Calculated properties

crystal & space group & theory & mean atomic volume [Å^3/atom] \\
\hline
Mn6FeRh & P4/mmm & r2SCAN & 14 \\
Ba2FeO4 & P2_1/c & r2SCAN & 17 \\